Within HSE06 ΔSCF on r2SCAN geometries, an O–vacancy defect pair (O_{P}–V_{Ga}) in zinc-blende GaP (charge -2, atom: Ga with 1 O at 1.99 Å and 3 P at 2.38 to 2.40 Å, 2.0 Å from the defect) (remark: such values missed their lab check, which had only other elements; one k-point can split like atoms by about 0.3 eV; it probably gave Ga-O's shift in GaAs the wrong sign) is found to have a binding-energy shift of the Ga 2p photoemission peak from its position in the defect-free material of -0.03 eV.
A Ga atom (neighbours O at 1.80, 1.82, 1.86 and 1.89 Å; nearest metal Zn at 2.90 Å; 3.65 Å from the defect) at interstitial H (charge +1; as a hydroxyl; nearest metals Ga at 2.6 Å, In at 2.7 Å, In at 2.7 Å, Ga at 3.0 Å and Zn at 3.4 Å) in InGaZnO4 (amorphous) was studied in HSE06 ΔSCF on r2SCAN geometries (remark: not checked against measurements; a learned potential made the glass; includes a lasting rearrangement of the glass; without the cell's charged background, about 0.2 eV higher per unit of positive charge), where its core-electron binding energy shift ΔCEBE of Ga 2p from the Ga mean in the defect-free film equals -0.08 eV.
A Ga atom (bonded to 2 N at 1.86 to 1.88 Å and 1 O at 1.91 Å; 1.8 Å from the defect's centre; 1.0 Å into the GaN from the interface at the Ga face (0001) of GaN) at an N vacancy (charge +3; 1.3 Å into the GaN from the interface at the Ga face (0001) of GaN) in a stack of SiO2 on the polar planes of GaN was studied in HSE06 ΔSCF (remark: atoms' shifts narrowly missed their lab check; one small model of the interface; includes a wider rearrangement of the stack; atoms move off their sites; not converged with the cell's size), where its ΔE_B(Ga 2p) relative to the same atom in the defect-free system equals 1.89 eV.
A Ga atom (bonded to 1 H at 1.80 Å and 4 N at 1.98 to 2.03 Å; bonded to the added H; 4.0 Å into the GaN from the interface at the N face (000-1) of GaN) at interstitial H (charge -1; 4.7 Å into the GaN from the interface at the N face (000-1) of GaN) in a stack of Si3N4 on the polar planes of GaN was studied in HSE06 ΔSCF (remark: atoms' shifts narrowly missed their lab check; one small model of the interface), where its Ga 2p XPS peak shift towards higher binding energy from the mean peak position inside defect-free GaN equals -0.60 eV.
A Ga atom (bonded to 3 N at 1.93 to 1.95 Å and 1 O at 1.94 Å; bonded to the added O; 1.6 Å into the Al0.25Ga0.75N from the interface at the N face (000-1) of Al0.25Ga0.75N) at an N dangling bond (backed by two Ga and one Al) with O in place of the N (charge 0; 1.2 Å into the Al0.25Ga0.75N from the interface at the N face (000-1) of Al0.25Ga0.75N) in a stack of Al2O3/Al0.25Ga0.75N(0001) was studied in r2SCAN ΔSCF on HSE06 geometries (remark: atoms' shifts narrowly missed their lab check; one small model of the interface; the glass has partly ordered), where its Ga 2p XPS peak shift towards higher binding energy from the mean peak position inside defect-free Al0.25Ga0.75N equals 0.33 eV.
A Ga atom (neighbours O at 1.76, 1.77 and 1.79 Å; nearest metal Zn at 2.84 Å; 2.59 Å from the defect) at an O vacancy (charge +2; the missing O was bonded to 1 Ga and 2 Zn; nearest metals Zn at 1.7 Å, Ga at 2.6 Å, Zn at 3.1 Å, Zn at 3.2 Å and Ga at 3.3 Å) in amorphous Ga-Zn-O with Ga:Zn = 1:2 was studied in HSE06 ΔSCF on r2SCAN geometries (remark: not checked against measurements; a learned potential made the glass; without the cell's charged background, about 0.2 eV higher per unit of positive charge), where its core-electron binding energy shift ΔCEBE of Ga 2p from the Ga mean in the defect-free film equals 0.77 eV.
Within r2SCAN ΔSCF, a Ga atom (with a share of the trapped electrons; neighbours O at 1.82, 1.85 and 1.88 Å; nearest metal In at 2.69 Å; 4.02 Å from the defect) at interstitial H (charge -1; as a hydroxyl; nearest metals In at 2.6 Å, In at 2.6 Å, In at 2.8 Å, In at 2.9 Å and Zn at 2.9 Å) in amorphous In-Ga-Zn oxide (In:Ga:Zn = 10:1:1) (remark: not checked against measurements; a learned potential made the glass; metals trap two of the electrons, and in HSE06 such forms are almost never as stable as charge +1; includes a lasting rearrangement of the glass; without the cell's charged background, about 0.2 eV higher per unit of positive charge) is found to have a core-electron binding energy shift ΔCEBE of Ga 2p from the Ga mean in the defect-free film of -0.36 eV.
A Ga atom (with a share of the trapped electrons; neighbours O at 1.85, 1.89 and 1.92 Å; nearest metal Ga at 2.41 Å; 5.18 Å from the defect) at interstitial H (charge -1; as a hydroxyl; nearest metals Ga at 2.4 Å, Ga at 2.6 Å, Ga at 2.8 Å, Ga at 2.8 Å and Ga at 2.9 Å) in Ga2O3 (amorphous) was studied in HSE06 ΔSCF on r2SCAN geometries (remark: not checked against measurements; a learned potential made the glass; metals trap two of the electrons; without the cell's charged background, about 0.2 eV higher per unit of positive charge), where its core-electron binding energy shift ΔCEBE of Ga 2p from the Ga mean in the defect-free film equals -0.41 eV.
A Ga atom (neighbours O at 1.85, 1.85, 1.86 and 1.89 Å; nearest metal Ga at 3.21 Å; 2.63 Å from the defect) at interstitial H (charge +1; as a hydroxyl; nearest metals Zn at 2.4 Å, In at 2.5 Å, Zn at 2.5 Å, Ga at 2.6 Å and Zn at 2.7 Å) in amorphous phase of In-Ga-Zn-O with 3:2:1 cation stoichiometry was studied in r2SCAN ΔSCF (remark: not checked against measurements; a learned potential made the glass; without the cell's charged background, about 0.2 eV higher per unit of positive charge), where its core-electron binding energy shift ΔCEBE of Ga 2p from the Ga mean in the defect-free film equals 0.26 eV.
Within r2SCAN ΔSCF, a Ga atom (with a share of the trapped electrons; neighbours O at 1.88, 1.99, 2.03 and 2.08 Å; nearest metal In at 2.74 Å; 1.72 Å from the defect) at an O vacancy (charge 0; the missing O was bonded to 1 In and 2 Ga; nearest metals In at 1.6 Å, Ga at 1.7 Å, Ga at 2.4 Å, Ga at 3.2 Å and Ga at 3.7 Å) in amorphous In-Ga-O with In:Ga = 1:2 (remark: not checked against measurements; a learned potential made the glass) is found to have a core-electron binding energy shift ΔCEBE of Ga 2p from the Ga mean in the defect-free film of -0.20 eV.
A vacancy–H defect pair (V_{N}–H_{i}) in wurtzite GaN (charge +2, atom: Ga with 3 N at 1.88 Å, 2.3 Å from the defect) was studied in HSE06 ΔSCF on r2SCAN geometries (remark: such values missed their lab check, which had only other elements; the H fills the vacancy), where its binding-energy shift of the Ga 2p photoemission peak from its position in the defect-free material equals 1.60 eV.
Within HSE06 ΔSCF on r2SCAN geometries, a Ga atom (neighbours O at 1.83, 1.88, 1.89 and 1.91 Å; nearest metal Ga at 3.00 Å; 2.52 Å from the defect) at an O vacancy (charge +2; the missing O was bonded to 3 Ga; nearest metals Ga at 2.2 Å, Ga at 2.5 Å, Ga at 2.6 Å, Ga at 3.1 Å and Zn at 3.1 Å) in amorphous Ga-Zn oxide (Ga:Zn = 5:1) (remark: not checked against measurements; a learned potential made the glass; without the cell's charged background, about 0.2 eV higher per unit of positive charge) is found to have a core-electron binding energy shift ΔCEBE of Ga 2p from the Ga mean in the defect-free film of 0.71 eV.
Within HSE06 ΔSCF on r2SCAN geometries, a Ga atom (neighbours O at 1.81, 1.83 and 1.91 Å; H at 1.58 Å; nearest metal Ga at 3.02 Å; 1.58 Å from the defect) at an O vacancy holding one H (charge -1; as H on metal; the missing O was bonded to 1 In, 2 Ga and 1 Zn; nearest metals Ga at 1.7 Å, Zn at 2.1 Å, In at 2.3 Å, Ga at 2.6 Å and Ga at 3.4 Å) in amorphous In-Ga-Zn oxide (In:Ga:Zn = 1:4:1) (remark: not checked against measurements; a learned potential made the glass; metals trap two of the electrons, and in HSE06 such forms are almost never as stable as charge +1; includes a lasting rearrangement of the glass; without the cell's charged background, about 0.2 eV higher per unit of positive charge) is found to have a core-electron binding energy shift ΔCEBE of Ga 2p from the Ga mean in the defect-free film of 0.02 eV.
Within LAK ΔSCF on r2SCAN geometries, a Ga atom (neighbours O at 1.84, 1.85 and 1.87 Å; H at 1.65 Å; nearest metal Ga at 2.98 Å; 1.65 Å from the defect) at an O vacancy holding two H (charge 0; as two H on metals; the missing O was bonded to 3 Ga; nearest metals Ga at 1.6 Å, Ga at 2.1 Å, Ga at 2.4 Å, In at 3.3 Å and Ga at 3.4 Å) in amorphous In-Ga-O with In:Ga = 1:1 (remark: not checked against measurements; a learned potential made the glass; includes a lasting rearrangement of the glass) is found to have a core-electron binding energy shift ΔCEBE of Ga 2p from the Ga mean in the defect-free film of 0.23 eV.
A Ga atom (bonded to 4 N at 1.90 to 1.96 Å; 4.0 Å from the defect's centre; 3.5 Å into the GaN from the interface at the Ga face (0001) of GaN) at interstitial H (charge -1; 0.1 Å into the amorphous Al2O3 from the interface at the Ga face (0001) of GaN) in a stack of Al2O3 on GaN(0001) was studied in r2SCAN ΔSCF on HSE06 geometries (remark: atoms' shifts narrowly missed their lab check; one small model of the interface; the glass has partly ordered), where its ΔE_B(Ga 2p) relative to the same atom in the defect-free system equals -0.56 eV.
A Ga atom (with a share of the trapped electrons; neighbours O at 1.88, 1.99, 2.09 and 2.12 Å; nearest metal Ga at 2.52 Å; 2.5 Å from the defect) at interstitial H (charge -1; as a hydroxyl; nearest metals Ga at 2.4 Å, Ga at 2.5 Å, Ga at 2.6 Å, Ga at 2.8 Å and Zn at 3.0 Å) in amorphous Ga-Zn-O with Ga:Zn = 2:1 was studied in HSE06 ΔSCF on r2SCAN geometries (remark: not checked against measurements; a learned potential made the glass; metals trap two of the electrons; includes a lasting rearrangement of the glass; without the cell's charged background, about 0.2 eV higher per unit of positive charge), where its core-electron binding energy shift ΔCEBE of Ga 2p from the Ga mean in the defect-free film equals -0.35 eV.
Within r2SCAN ΔSCF on HSE06 geometries, a Ga atom (bonded to 1 H at 1.90 Å and 4 N at 1.93 to 2.02 Å; bonded to the added H; 3.3 Å into the Al0.25Ga0.75N from the interface at the metal face (0001) of Al0.25Ga0.75N) at interstitial H (charge -1; 2.6 Å into the Al0.25Ga0.75N from the interface at the metal face (0001) of Al0.25Ga0.75N) in a stack of Si3N4 on the polar faces of Al0.25Ga0.75N (remark: atoms' shifts narrowly missed their lab check; one small model of the interface) is found to have a ΔE_B(Ga 2p) relative to the same atom in the defect-free system of -0.69 eV.
A Ga atom (neighbours O at 1.84, 1.88, 1.88, 2.00 and 2.08 Å; nearest metal Zn at 2.98 Å) in amorphous phase of In-Ga-Zn-O with 5:1:6 cation stoichiometry (pristine, quenched model 5) was studied in HSE06 ΔSCF on r2SCAN geometries (remark: not checked against measurements; a learned potential made the glass), where its core-electron binding energy shift ΔCEBE of Ga 2p from the Ga mean in the defect-free film equals -0.39 eV.
A metal with a share of the trapped electrons at an O vacancy (charge 0) in amorphous In-Ga oxide (In:Ga = 1:5) was studied in HSE06 ΔSCF on r2SCAN geometries (remark: not checked against measurements; a learned potential made the glass; some sites include a lasting rearrangement of the glass), where its Ga 2p core-level shift (CLS) averaged over 50 Ga sites and referenced to the mean Ga binding energy in the defect-free film equals -0.48 eV, its lowest shift in Ga 2p core-electron binding energy (ΔCEBE) among 50 gallium sites, measured from the gallium mean in the defect-free film equals -1.45 eV, its Ga 2p BE shift vs. the defect-free film's Ga mean (highest of 50 sites occupied by Ga) equals 0.04 eV, its dispersion (1 s.d.) of gallium 2p core-level shifts among the 50 such sites occupied by gallium equals 0.32 eV, its avg. ΔBE(Ga 2p) (40 sites bonded to 3 O, vs. mean Ga BE of the defect-free film) equals -0.49 eV and its avg. ΔBE(Ga 2p) (10 sites bonded to 4 O, vs. mean Ga BE of the defect-free film) equals -0.43 eV.
A Ga atom (neighbours O at 1.81, 1.87 and 1.89 Å; H at 1.61 Å; nearest metal Zn at 3.01 Å; 1.61 Å from the defect) at an O vacancy holding one H (charge +1; as H on metal; the missing O was bonded to 2 In, 1 Ga and 1 Zn; nearest metals Ga at 2.1 Å, In at 2.2 Å, Zn at 2.3 Å, In at 2.9 Å and Ga at 3.5 Å) in amorphous phase of In-Ga-Zn-O with 2:3:1 cation stoichiometry was studied in HSE06 ΔSCF on r2SCAN geometries (remark: not checked against measurements; a learned potential made the glass; without the cell's charged background, about 0.2 eV higher per unit of positive charge), where its core-electron binding energy shift ΔCEBE of Ga 2p from the Ga mean in the defect-free film equals -0.60 eV.
A Ga atom (bonded to 3 N at 1.93 to 1.94 Å; 2.0 Å from the defect's centre; 1.6 Å into the Al0.25Ga0.75N from the interface at the Ga face (0001) of GaN) at an N vacancy (charge +1; 1.0 Å into the Al0.25Ga0.75N from the interface at the Ga face (0001) of GaN) in a stack of coherently strained Al0.25Ga0.75N on GaN(0001) was studied in PBEsol ΔSCF on HSE06 geometries (remark: atoms' shifts narrowly missed their lab check; one small model of the interface; the alloy is an ordered stand-in; includes this model's interface dipole), where its Ga 2p XPS peak shift towards higher binding energy from the mean peak position inside defect-free GaN equals 0.64 eV, its Ga 2p initial-state shift with respect to the average binding energy in the interior of the GaN without the defect equals 1.01 eV and its screening contribution to the Ga 2p core-level shift, referenced to the average inside the GaN without the defect equals -0.37 eV.
Within HSE06 ΔSCF, a Ga atom (bonded to 4 O at 1.85 to 1.92 Å; 4.8 Å from the defect's centre; 1.2 Å into the amorphous In3GaZn2O8 from the interface) at an O vacancy with added H (charge +3; 1.2 Å into the amorphous In3GaZn2O8 from the interface) in a stack of a-Al2O3/a-In3GaZn2O8 stack (remark: atoms' shifts narrowly missed their lab check; one small model of the interface; includes a wider rearrangement of the stack; atoms move off their sites; the passivant doesn't stay bonded at the defect) is found to have a ΔE_B(Ga 2p) relative to the same atom in the defect-free system of 0.29 eV.
A Ga atom (neighbours O at 1.91, 1.92, 1.94 and 2.08 Å; H at 1.65 Å; nearest metal In at 3.15 Å; 1.65 Å from the defect) at an O vacancy holding one H (charge -1; as H on metal; the missing O was bonded to 1 In and 2 Ga; nearest metals Ga at 1.8 Å, Ga at 2.0 Å, In at 2.4 Å, Ga at 2.8 Å and In at 3.1 Å) in amorphous In-Ga-O with In:Ga = 2:1 was studied in LAK ΔSCF on r2SCAN geometries (remark: not checked against measurements; a learned potential made the glass; it may ionize in a larger cell; metals trap two of the electrons, and in HSE06 such forms are almost never as stable as charge +1; without the cell's charged background, about 0.2 eV higher per unit of positive charge), where its core-electron binding energy shift ΔCEBE of Ga 2p from the Ga mean in the defect-free film equals -0.25 eV.
Within LAK ΔSCF on r2SCAN geometries, the nearest metal to an H on metal at interstitial H (charge -1) in amorphous phase of In-Ga-Zn-O with 2:1:1 cation stoichiometry (remark: not checked against measurements; a learned potential made the glass; without the cell's charged background, about 0.2 eV higher per unit of positive charge; some sites include a lasting rearrangement of the glass; most sites probably have a lower form) is found to have a Ga 2p core-level shift (CLS) averaged over 8 Ga sites and referenced to the mean Ga binding energy in the defect-free film of -0.13 eV, a lowest shift in Ga 2p core-electron binding energy (ΔCEBE) among 8 gallium sites, measured from the gallium mean in the defect-free film of -0.78 eV and a Ga 2p BE shift vs. the defect-free film's Ga mean (highest of 8 sites occupied by Ga) of 0.27 eV.
Within HSE06 ΔSCF on r2SCAN geometries, a Ga–Si defect pair (Ga_{Al}–Si_{Al}) in wurtzite AlN (No. 186) (charge -1, atom: Ga with 4 N at 2.08 to 2.62 Å, part of the defect) (remark: such values missed their lab check, which had only other elements) is found to have a ΔE_B(Ga 2p) relative to Ga_Al (q = 0) of -1.47 eV.
Within HSE06 ΔSCF, a Ga atom (bonded to 4 O at 1.80 to 2.03 Å; 2.8 Å from the defect's centre; 3.5 Å into the amorphous InGaZnO4 from the interface) at an O vacancy with 2 N in place of 2 O beside it (charge +5; spin moment 1 μB; 1.4 Å into the amorphous InGaZnO4 from the interface) in a stack of a-SiO2/a-InGaZnO4 stack (remark: atoms' shifts narrowly missed their lab check; one small model of the interface; the mean of any spin-split line; includes a wider rearrangement of the stack; an unsure alignment; atoms move off their sites; the defect has rebonded away from its first site) is found to have a ΔE_B(Ga 2p) relative to the same atom in the defect-free system of 1.50 eV.
The nearest metal to an H on metal at an O vacancy holding two H (charge +2) in amorphous Ga-Zn oxide (Ga:Zn = 1:1) was studied in LAK ΔSCF on r2SCAN geometries (remark: not checked against measurements; a learned potential made the glass; without the cell's charged background, about 0.2 eV higher per unit of positive charge; some sites include a lasting rearrangement of the glass), where its Ga 2p core-level shift (CLS) averaged over 7 Ga sites and referenced to the mean Ga binding energy in the defect-free film equals 0.43 eV, its lowest shift in Ga 2p core-electron binding energy (ΔCEBE) among 7 gallium sites, measured from the gallium mean in the defect-free film equals 0.06 eV and its Ga 2p BE shift vs. the defect-free film's Ga mean (highest of 7 sites occupied by Ga) equals 0.68 eV.
Within r2SCAN ΔSCF, a Ga atom (neighbours O at 1.81, 1.83 and 1.86 Å; H at 1.64 Å; nearest metal Zn at 2.88 Å; 1.64 Å from the defect) at an O vacancy holding two H (charge +2; as one H on metal and a hydroxyl; the missing O was bonded to 1 Ga and 3 Zn; nearest metals Ga at 1.7 Å, Zn at 2.1 Å, Zn at 2.1 Å, Zn at 2.3 Å and Zn at 3.4 Å) in amorphous Ga-Zn-O with Ga:Zn = 1:5 (remark: not checked against measurements; a learned potential made the glass; without the cell's charged background, about 0.2 eV higher per unit of positive charge) is found to have a core-electron binding energy shift ΔCEBE of Ga 2p from the Ga mean in the defect-free film of 0.13 eV.
A Ga atom (with a share of the trapped electrons; neighbours O at 1.86, 1.91 and 2.00 Å; nearest metal In at 2.85 Å; 3.43 Å from the defect) at an O vacancy holding one H (charge -1; as H on metal; the missing O was bonded to 2 In and 2 Ga; nearest metals Ga at 1.8 Å, In at 2.3 Å, In at 2.6 Å, Ga at 3.4 Å and Ga at 3.5 Å) in amorphous In-Ga-O with In:Ga = 3:1 was studied in LAK ΔSCF on r2SCAN geometries (remark: not checked against measurements; a learned potential made the glass; the structure isn't a minimum in HSE06; it may ionize in a larger cell; metals trap two of the electrons, and in HSE06 such forms are almost never as stable as charge +1; includes a lasting rearrangement of the glass; without the cell's charged background, about 0.2 eV higher per unit of positive charge), where its core-electron binding energy shift ΔCEBE of Ga 2p from the Ga mean in the defect-free film equals -0.87 eV.
Within r2SCAN ΔSCF on HSE06 geometries, a Ga atom (bonded to 4 O at 1.92 to 2.09 Å and 1 Zn at 2.56 Å; 1.6 Å from the defect's centre; 5.4 Å into the amorphous InGa3Zn2O8 from the interface) at an O vacancy (charge 0; 6.5 Å into the amorphous InGa3Zn2O8 from the interface) in a stack of a-Al2O3/a-InGa3Zn2O8 stack (remark: atoms' shifts narrowly missed their lab check; one small model of the interface) is found to have a ΔE_B(Ga 2p) relative to the same atom in the defect-free system of -0.48 eV.
A Ga atom (bonded to 1 O at 1.90 Å and 3 N at 1.91 to 1.94 Å; bonded to the added O; 1.4 Å into the Al0.25Ga0.75N from the interface at the N face (000-1) of Al0.25Ga0.75N) at an N dangling bond (backed by two Ga and one Al) with O in place of the N (charge 0; 1.1 Å into the Al0.25Ga0.75N from the interface at the N face (000-1) of Al0.25Ga0.75N) in a stack of SiO2 on the polar planes of Al0.25Ga0.75N was studied in PBEsol ΔSCF on HSE06 geometries (remark: atoms' shifts narrowly missed their lab check; one small model of the interface), where its ΔE_B(Ga 2p) relative to the same atom in the defect-free system equals 0.25 eV, its Ga 2p initial-state shift referenced to the same atom without the defect equals 0.13 eV and its final-state (screening) contribution to the Ga 2p binding energy shift relative to the same atom in the defect-free structure equals 0.12 eV.
A vacancy of Sb next to interstitial H in zinc-blende GaSb (F-43m) (charge +2, atom: Ga with 1 H at 1.59 Å and 3 Sb at 2.66 Å, 1.6 Å from the defect) was studied in r2SCAN ΔSCF (remark: such values missed their lab check, which had only other elements; one k-point can split like atoms by about 0.3 eV), where its binding-energy shift of the Ga 2p photoemission peak from its position in the defect-free material equals 0.22 eV, its Ga 2p initial-state CLS vs. defect-free bulk equals 0.12 eV and its final-state relaxation contribution to the Ga 2p BE shift from the perfect-lattice value equals 0.10 eV.